{"compound": "α-quartz-type beryllium fluoride", "method": "r²SCAN", "phononic thermal conductivity κ_ph parallel to the crystallographic a axis at 300 K from the BTE at the r2SCAN level [W/(m K)]": 2.36, "lattice thermal cond. κ_latt ∥ b (T = 300 K, r2SCAN, Boltzmann eq.) [W/(m K)]": 2.36, "κ_ph ∥ c (300 K, BTE, r2SCAN) [W/(m K)]": 3.57, "thermal-conductivity-weighted median phonon mean free path at 300 K from r2SCAN BTE calculations [nm]": 2.4, "isotope-pure κ_ph at T = 300 K, averaged over directions (BTE, r2SCAN) [W/(m K)]": 2.77, "four-phonon scattering fraction for heat-carrying modes at 300 K from the Boltzmann transport equation with r2SCAN [%]": 29.8}